DFT results

CCSD(T)//PBE0-D3(BJ) run on gas-phase reaction Ag(acac) → Ag + acac, acac: acetylacetonato (remark: not checked against measurements) finished: enthalpy of bond dissociation at 298 K = 233.9 kJ/mol
RPBE ΔSCF on r²SCAN+rVV10 geometries run on bare Cu(111), surface Cu atom (bonded to 9 Cu, and to Mo of the adsorbate; level with the adsorbate-free surface's top heavy atom) beside the adsorbed product of the step MoO2Cl2 → MoO2Cl* + Cl*, coverage 1.14 per nm² (remark: its lab check passed, but had no case like this; the product may have lower forms) finished: copper 2p3/2 electron binding energy below the Fermi level after calibration against a single experimental peak = 933.01 eV, ΔEB(Cu 2p3/2) relative to the substrate line = 0.20 eV
RPBE//r²SCAN+rVV10 run on H-passivated Al0.25Ga0.75N(0001), except at the reaction site, reaction Mg(C5H5)2(g) + NH2* → NH(MgC5H5)* + C5H6(g) (exchange with a surface group; the two bonds swap partners) at a surface Ga atom, 0.75 ML H coverage, H on an adjacent Ga, 1.04 nm² surface cell (remark: not checked against measurements; a higher saddle may lie on the way; one random arrangement of the alloy; the saddle covers only a later part of the step; the surface rearranged as it relaxed) finished: barrier height with respect to the start of the path = 1.80 eV, apparent barrier referenced to separated reactants = 1.61 eV, Eb,rev referenced to the adsorbed products = 1.05 eV
DFT (LDA) run on wurtzite AlN doped with Ca on 6.25% of cation sites and charge-compensated by vacancies on 2.08% of the N sites, fully relaxed, single Al45Ca3N47 SQS, single domain (remark: not checked against measurements) finished: elastic constant C11 = 334 GPa, elastic constant C12 = 128 GPa, elastic constant C13 = 99 GPa, elastic constant C33 = 285 GPa, elastic constant C44 = 99 GPa
HSE06-D3(BJ)//r²SCAN+rVV10 run on alpha-cristobalite SiO2 (101) surface, single silanol coverage 4.9 /nm², reaction O-SiMe3* + H → O-SiMe2* + CH4 (ligand's removal by a hydrogen atom; following O-H* + SiMe3(NMe2) → O-SiMe3* + HNMe2; the grafted Si is bonded to one O of the surface), 1.63 nm² simulation cell (remark: not checked against measurements; a lower path may exist) finished: energy barrier measured from the adsorbed state = 1.00 eV, apparent barrier referenced to separated reactants = 0.99 eV, Eb,rev referenced to the adsorbed products = 1.75 eV
r²SCAN+rVV10//rev-vdW-DF2 run on Ru(EtCp)(dmpd) adsorbed on Ru(0001) precovered with 7.5 O per nm², 1.59 nm² cell, dmpd: 2,4-dimethylpentadienyl (remark: the same calculation in rev-vdW-DF2 missed its lab check on clean surfaces) finished: binding energy to the surface (negative if bound) = -1.78 eV, adsorption energy difference from the bare surface (positive if weaker) = 0.15 eV
RPBE//rev-vdW-DF2 run on adlayer of atomic Br on Al-terminated γ-TiAl(110), periodic surface cell of 1.37 square nanometres (remark: not checked against measurements; the surface itself rearranges; at best metastable in rev-vdW-DF2; may be far too high, as forms that rebuild the surface were set aside) finished: average formation energy per adsorbate with respect to Br2 gas, 9.5 adsorbates/nm² = -1.36 eV
DFT (r2SCAN) run on interstitial H at the Σ7 (321)[-111] symmetric tilt grain boundary in CsCl-type RuAl, 1 solute atom per 1.00 nm² (remark: not checked against measurements) finished: interstitial segregation energy from bulk RuAl at the lowest-energy segregation site (negative if exothermic) = -0.45 eV
hybrid DFT (HSE06) run on wurtzite GaN (P63mc), Ge on N's site, net spin 2 μB at charge +1 and 1 μB at charge 0 (remark: such energies were too low in their lab check) finished: vertical transition energy for radiative electron capture, initial charge state +1 = 1.32 eV, vertical photoionisation energy for electron release from charge state 0 = 2.40 eV, vertical optical emission energy, defect to valence band, charge 0 before capture = 0.81 eV, vertical photoionization energy for hole emission from charge state +1 = 1.89 eV
r²SCAN + a Boltzmann size-effect model run on MgPd5P (P4/mmm), (111) top surface, current in that plane and perpendicular to [1-10], single crystal with fully diffuse surfaces (remark: not checked against measurements; its bulk resistivity comes from a calculation that missed its lab check) finished: electrical resistivity as a 5 nm thin film at 295 K = 25.0 μΩ cm, electrical resistivity as a 10 nm thin film at 295 K = 17.2 μΩ cm, electrical resistivity as a 20 nm thin film at 295 K = 13.1 μΩ cm
r²SCAN+rVV10//rev-vdW-DF2 run on elementary step CH3CH2NHCH3* + * → CH3NHCH2CH2* + H* on Ni(111) (remark: not checked against measurements) finished: reaction energy with each species adsorbed separately = 0.03 eV
r²SCAN+rVV10 with PBEsol's Born charges and ε∞ run on 4-formula-unit SrTiO3 perovskite supercell with 1 Zr substituted for Ti, (110)-oriented film clamped to a SrRuO3 substrate lattice, P1 phase, pseudocubic axes with a ≤ b, monodomain at 0 K and fixed strain (remark: this method missed its lab check; a very soft mode makes the permittivity uncertain normal to the film; for one orientation of the dopants; the cell is polar, so this may be a frozen ferroelectric's response; omits the quantum motion that keeps real SrTiO3 non-polar) finished: smallest principal component of the static permittivity tensor = 77.6, intermediate principal static dielectric constant = 84.2, static relative permittivity εr (maximum principal value) = 136
scalar-relativistic r²SCAN run on an isolated pair of neutral As and Y atoms, lowest electronic state found, classical scattering by the repulsive part of the potential, Y striking As at rest, by laboratory energy (remark: not checked against measurements) finished: nuclear stopping cross-section εn at an incident energy of 219 eV = 494 eV Å², nuclear stopping cross-section εn at an incident energy of 656 eV = 901 eV Å², nuclear stopping cross-section εn at an incident energy of 2187 eV = 1590 eV Å², nuclear stopping cross-section εn at an incident energy of 6560 eV = 2540 eV Å²
one-shot HSE06 on r²SCAN+rVV10 orbitals and geometries run on free-standing (001)-cut slab of Pbca TiO2 (brookite) containing 5 layers of metal atoms, Miller indices referred to a 9.2 × 5.4 × 5.1 Å cell, clean surface (remark: not checked against measurements) finished: E_surf (mean of both faces) = 0.94 J/m^2
rev-vdW-DF2//r²SCAN+rVV10 run on MoS2 monolayer with Cl on 11.5 S sites per nm², reaction S(surface) + 1/2 Cl2(g) → Cl(surface) + 1/2 S2(g), in-plane supercell area: 1.40 nm2 (remark: not checked against measurements) finished: coverage-averaged reaction energy, 0 → this coverage = 1.05 eV
LAK + Boltzmann transport with a constant relaxation time run on LaPdSb2 (P4/nmm), r2SCAN structure (remark: the same calculation in r2SCAN missed its lab check on Hall coefficients for a constant mean free path; without dispersion, so weakly bound layers or chains may lie too far apart; the mean Hall coefficient's sign depends on the scattering that is assumed; so anisotropic that a polycrystal's value can lie far from the mean) finished: ordinary low-field Hall coefficient RH for B ∥ a at 295 K (negative for electrons) = -0.128 ×10⁻¹⁰ m³/C, normal Hall coefficient at 295 K in a weak magnetic field parallel to c (negative for n-type conduction) = 0.255 ×10⁻¹⁰ m³/C, ordinary Hall coefficient R0 in the weak-field limit at 295 K, averaged over directions (negative for electron-like carriers) = 0.000 ×10⁻¹⁰ m³/C
a collision-limit estimate on ωB97M-V//PBE0-D3(BJ) run on gas-phase reaction InMe3(NHMe2) → InMe3 + HNMe2 (remark: not checked against measurements) finished: common logarithm of an upper bound on the high-pressure-limit rate constant in s⁻¹ at 200 °C = 9.7, common logarithm of an upper bound on the high-pressure-limit rate constant in s⁻¹ at 300 °C = 11.2, common logarithm of an upper bound on the high-pressure-limit rate constant in s⁻¹ at 400 °C = 12.2
ωB97M-V//ωB97X-D3(BJ) run on gas-phase dissociation HfH(iPr)3⁻ → Hf(iPr)3 + H⁻ (remark: not checked against measurements; the ion is at best metastable) finished: 0 K dissociation energy = 2.76 eV
ωB97X-D3(BJ) run on gaseous ScEtCl2⁺, doublet, cation of: dichloro(ethyl)scandium finished: charge on the Sc atom from Hirshfeld population analysis (HPA) = 0.79 e, ethyl ligand charge (Hirshfeld) = 0.47 e, Hirshfeld charge per Cl atom = -0.13 e, Hirshfeld Nα − Nβ for the Sc atom = 0.17, Hirshfeld spin population of the C2H5 ligand = 0.83, Hirshfeld spin on each Cl = 0.00
r²SCAN+rVV10 run on clean Si(001)-2×1, reaction BCl3(g) → BCl2* + Cl* (dissociative adsorption; the two halves go to neighbouring atoms of two dimers in one row) at whichever two nearby dimer atoms give the lowest path (bare Si and bare Si), 2.36 nm² cell (remark: a state with two lone dangling bonds may have a lower, spin-polarized form) finished: r(B-Si), bond formed, in the product geometry = 2.01 Å, r(Cl-Si), bond formed, in the product geometry = 2.08 Å
HSE06 ΔSCF on r²SCAN geometries run on 4H-SiC (P63mc), O on C's site next to interstitial O, 4H polytype, charge 0, on the C site with 4 Si at 1.89 Å, atom: O with 2 Si at 1.62 Å, part of the defect, the lower in binding energy of 2 such (remark: such values missed their lab check) finished: O 1s BE shift referenced to the oxygen-on-carbon defect with charge +2 = -3.35 eV
DFT (PBEsol) run on HfGeTe (P4/nmm), r2SCAN structure finished: product of bulk resistivity and electron mean free path for current along a, with constant mean free path = 21.2 ×10⁻¹⁶ Ω m², ρ₀λ product along c (constant mean free path approximation) = 211 ×10⁻¹⁶ Ω m², resistivity × mean free path (constant MFP, based on direction-averaged conductivity) = 30.2 ×10⁻¹⁶ Ω m²
HSE06 (relaxed in HSE06) run on nitrogen substituting for oxygen in amorphous gallium zinc oxide with Ga:Zn = 1:5, 4-fold O site, pre-defect Zn–O distances 1.82/2.05/2.12/2.18 Å (remark: a learned potential made the glass; not checked against measurements, and a related check on crystals missed; the RPA puts such levels lower in energy; one site in one model) finished: charge-state transition level (1-/1+) under the CBM = 1.30 eV
LAK on r²SCAN geometries run on In-Ga-Zn oxide (amorphous, 1:1:2 metal atomic ratio), O atom (bonded to 1 In and 2 Zn; 3.97 Å from the defect) at interstitial H (charge +1; as a hydroxyl; nearest metals Zn at 2.4 Å, Zn at 2.6 Å, Zn at 2.9 Å, In at 2.9 Å and In at 3.4 Å) (remark: such values missed their lab check; a learned potential made the glass) finished: C_Q (e²qQ/h) of ¹⁷O = 4.70 MHz
ωB97X-D3(BJ) run on gas-phase reaction Ru(cyclo[CHCHCHCHN])(EtCp) + C6H5OH → Ru(OC6H5)(EtCp) + cyclo[CHCHCHCHNH], second reactant: a molecular model of a phenolic hydroxyl; surface modeled: an oxidised carbon mask, or a resist finished: R_Ru–N (reacting bond in reactant 1) = 2.18 Å, Mayer bond index for the Ru-N bond that reacts in the first reactant = 0.42, net charge on the Ru atom in reactant 1 by Hirshfeld partitioning = 0.31 e, r(H-O) for the reacting bond of reactant 2 = 0.96 Å, BO_Mayer(H–O) of the reacting bond in reactant 2 = 0.96
ωB97X-D3(BJ) run on gaseous Rh(CO)(NO)⁺, doublet, cation of: carbonyl(nitrosyl)rhodium finished: charge on the Rh atom from Hirshfeld population analysis (HPA) = 0.62 e, net Hirshfeld charge on coordinated CO = 0.16 e, Hirshfeld charge on the nitrosyl ligand = 0.22 e, Hirshfeld Nα − Nβ for the Rh atom = 1.37, spin population (Hirshfeld) of coordinated CO = 0.06, Hirshfeld spin population on the nitrosyl ligand = -0.43
rev-vdW-DF2 run on adsorbed CCCHCC on Al-terminated θ-CuAl2(001) finished: net Bader charge of the adsorbate = -2.74 e, Δφ on adsorption at 1.46 nm² per adsorbate = -0.15 eV, upper end of the adsorbate's harmonic vibrational spectrum = 3058 1/cm
r²SCAN+rVV10//rev-vdW-DF2 run on surface decomposition of CH2OH* to HCHO* + H* on the Al termination of Al3Ta(110) (remark: not checked against measurements) finished: reaction energy with each species adsorbed separately = 0.08 eV
rev-vdW-DF2 run on decomposition of CH3O* into HCHO* and H* over Ni/Si-terminated NiSi(010) (lattice constants ordered b < a < c) (remark: not checked against measurements) finished: reaction energy with each species adsorbed separately = -0.31 eV
scalar-relativistic r²SCAN run on F–Al pair (neutral atoms, isolated), lowest unrestricted SCF solution located finished: number of spin-up minus spin-down electrons with the atoms 0.9 Å apart = 0.00, number of spin-up minus spin-down electrons with the atoms 1 Å apart = 0.00, number of spin-up minus spin-down electrons with the atoms 1.1 Å apart = 0.00, number of spin-up minus spin-down electrons with the atoms 1.2 Å apart = 0.00, number of spin-up minus spin-down electrons with the atoms 1.3 Å apart = 0.00, number of spin-up minus spin-down electrons with the atoms 1.4 Å apart = 0.00
PBE0-D3(BJ)/SMD//B3LYP-D4 with no outer waters run on the aqueous equilibrium [Cr(H2O)6]³⁺ + C6H4N3⁻ ⇌ [Cr(C6H5N3)(OH)(H2O)4]²⁺ + H2O, ligand, in any protonation state: benzotriazole (remark: the same calculation in ωB97M-V/SMD missed its lab check; the method's mean absolute error on like measurements is 8.8 log units) finished: common logarithm of the equilibrium binding constant at 25 °C = 18.6
DFT (r2SCAN) run on bcc Mo(110) / 4 atomic planes of fcc Ir(111) / bcc Mo(110) junction, stack listed bottom to top, 14:15:14 surface unit cells, maximum strain 1.5%, twist between close-packed rows of successive crystals 11° then 11° (remark: this method missed its lab check; an idealized interface) finished: adhesion energy of the Ir/upper Mo interface = 5.19 J/m^2